First-principles data

## TlCu₃Se₂, film, in (100) orientation,, thickness ≈ 14 Å, Te substituted for the outermost Se
optPBE-vdW results
N(E) within ~0.2 eV of EF: 0.223 states/eV per atom

## Ti₆Ru₅Ir in Immm, (001)-oriented surface, d_slab = 12.9 Å
optB88-vdW results
N(E) within ~0.2 eV of EF: 0.649 states/eV per atom

## LaRuCo₂ in R3m, (11-20)-oriented surface, d_slab = 4.1 Å
AM05 results
N(E) within ~0.2 eV of EF: 1.666 states/eV per atom
spin polarization near the Fermi level: -48.46 %
maximum local spin moment: 1.821 Bohr magnetons

## SrNiCuSi in P-6m2, (11-20)-oriented surface, d_slab = 4.0 Å
HSE results
remark: doubtful
N(E) within ~0.2 eV of EF: 0.689 states/eV per atom

## DyTiGe, film, in (001) orientation,, ca. 8 Å thick
GGA-PBEsol results
N(E) within ~0.2 eV of EF: 2.518 states/eV per atom
spin polarization near the Fermi level: -74.59 %
maximum local spin moment: 4.654 Bohr magnetons

## Ti₄GaAlN₂ in P-6m2
r²SCAN results
N(E) within ~0.2 eV of EF: 0.426 states/eV per atom

## ZrRh₃Ge₂ in P6₃/mmc, (10-10)-oriented surface, d_slab = 3.7 Å
HSE results
N(E) within ~0.2 eV of EF: 0.525 states/eV per atom

## NiTe in R3m, (11-20) surface, 15.5 Å film
optB88-vdW results
N(E) within ~0.2 eV of EF: 0.589 states/eV per atom

## Ir₂CuO₆ in P4₂/mnm, (100)-oriented surface, d_slab = 8.9 Å
HISS results
N(E) within ~0.2 eV of EF: 0.346 states/eV per atom

## Nb3Rh7 in C2/m, (100) surface, 13.7 Å film
HSE12s results
N(E) within ~0.2 eV of EF: 0.513 states/eV per atom

## LaRuIrB₂ in I-4m2, (100)-oriented surface, d_slab = 5.9 Å
GGA-PBEsol results
remark: doubtful
N(E) within ~0.2 eV of EF: 0.605 states/eV per atom

## Be₂Hf in P6/mmm, (11-20)-oriented surface, d_slab = 3.8 Å
DFT-LDA results
N(E) within ~0.2 eV of EF: 1.089 states/eV per atom